Computed values

non-crystalline InGaZnO4, O atom (bonded to 2 In and 1 Ga; 3.37 Å from the defect) at interstitial H (charge -1; as a hydroxyl; nearest metals Ga at 2.7 Å, In at 2.8 Å, In at 2.8 Å, Zn at 2.9 Å and In at 2.9 Å) / HSE06 on r²SCAN geometries (remark: such values missed their lab check; a learned potential made the glass; it may ionize in a larger cell; metals trap two of the electrons, and in HSE06 such forms are almost never as stable as charge +1) / electric quadrupole coupling constant C_Q of the O-17 nucleus: 4.67 MHz
clean molybdenum (110) surface, ordered monolayer of the alkyne C14H26 (R-C≡CH → RCC* + ½ H2, R = dodecyl), molecular coverage 4.77 nm⁻², 1 per periodic cell / optB88-vdW on rev-vdW-DF2 geometries (remark: not checked against measurements; noisy by about 0.05 eV) / work function of the unfunctionalized surface: 4.85 eV
cobalt silicide (CoSi2) [Fm-3m], vacancy-mediated Ag diffusion, occupying the Si lattice site, associated with a missing Si atom / RPBE on r²SCAN geometries (remark: the same calculation in r2SCAN missed its lab check; a structure wasn't relaxed in its final electronic state; an upper bound) / activation energy of diffusion at a fixed vacancy concentration: 0.65 eV
interstitial Cu in amorphous InGaZnO4, q = +1, mean over supercells / r²SCAN+rVV10 on r²SCAN geometries (remark: not checked against measurements; a learned potential made the glass; a lower path may be missing) / migration energy barrier to a distance of 10 Å, referenced to the lowest site: 1.85 eV